| Compound | Space group | Functional | Effective mass of electrons [m₀] |
|---|---|---|---|
| Al3InBP5 | Cm, monoclinic | DFT (PBEsol) | 0.44 |
| Ca2Hf7O16 | R-3 | DFT (PBEsol) | 2.90 |